First-principles data

Formula; Space group; Functional; Theoretical minimum direct band gap [eV]
thallium uranium oxide (TlUO3); Pm-3m, No. 221; HSE06 hybrid DFT; 3.64